formula & space group & case & experiment & functional & remark & VBM depth below vacuum [eV] \\
\hline
ordered AlP$_{0.5}$As$_{0.5}$ & R3m, no. 160 & (11$\bar{2}$0) face, 7.9 Å thick film & - & HSE06@PBE & - & 5.96 \\
Bi3 Sb1 Se3 Te3 & Cm, no. 8 & 2D sheet, 2-layer & - & r2SCAN+D3(BJ) & doubtful & 5.28 \\
Hf1 O1 S1 & P2$_{1}$3, no. 198 & (001) face, 8.4 Å thick film & - & PBEsol & - & 5.11 \\
Ga6 S3 Se1 Te2 & - & 2D sheet & - & rSCAN & - & 6.02 \\
calcium fluoride CaF$_{2}$ & Pmc2$_{1}$, no. 26 & (010) face, 12.5 Å thick film & CaF2 (Fm-3m): ionisation energy 11.96 eV (printed as work function, counted from valence band top) & PBE & - & 7.93 \\
cesium tin iodide Cs$_{2}$SnI$_{6}$ & Fm$\bar{3}$m, no. 225 & (111) face, 13.9 Å thick film & Cs2SnI6 (Fm-3m): ionisation energy 5.92 eV (approximate value, X-ray photoelectron spectroscopy) & PBE+D3 & - & 5.72 \\
cadmium indium selenide CdIn$_{2}$Se$_{4}$ & I$\bar{4}$2m, no. 121 & (101) face, 10.4 Å thick film & - & HSE06@PBE & - & 6.27 \\
indium aluminum gallium selenide InAl$_{2}$GaSe$_{6}$ & Cm, no. 8 & 2D sheet, 2-layer & - & PBE+D3(BJ) & doubtful & 5.81 \\
perovskite MgGeO$_{3}$ & Pnma, no. 62 & (001) face, 9.9 Å thick film & - & HSE06@PBE & - & 8.12 \\
orthorhombic CaTiO$_{3}$ & Pnma, no. 62 & (100) face, 10.9 Å thick film & - & PBEsol & - & 6.43 \\
PbSnTe2 & P4/mmm & (110) surface, 12.7 Å film & - & LDA & - & 4.59 \\
ordered Ge$_{0.25}$Si$_{0.75}$ & R3m, no. 160 & (11$\bar{2}$0) face, d$_{slab}$ = 5.8 Å, hydrogen termination & - & PBEsol & - & 4.75 \\
Pb4 S2 Sn1 Te3 & R$\bar{3}$m, no. 166 & (11$\bar{2}$0) face, 8.8 Å thick film & - & PBEsol & - & 4.66 \\
scheelite-type NaO4I & I41/a & (001) surface, 11.4 Å film & - & r2SCAN & - & 8.68 \\
CdI2-type NiO$_{2}$ & - & 2D sheet, 3-layer & - & LDA & - & 8.08 \\
Sb2AsS2 & C2/m & (110) surface, 3.7 Å film & - & PBEsol & - & 4.91 \\